Computed values

At the r2SCAN meta-GGA level, a Ga atom (bonded to 5 O; 3.80 Å from the defect) at an O vacancy holding one H (charge +1; as H on metal; the missing O was bonded to 1 In, 1 Ga and 1 Zn; nearest metals Ga at 1.8 Å, In at 2.1 Å, Zn at 2.5 Å, Ga at 2.8 Å and Zn at 3.4 Å) in amorphous In-Ga-Zn oxide (In:Ga:Zn = 1:2:1) (remark: such values missed their lab check; a learned potential made the glass) shows a gallium-71 quadrupolar coupling C_Q of -29.9 MHz and an EFG asymmetry parameter η of 0.49.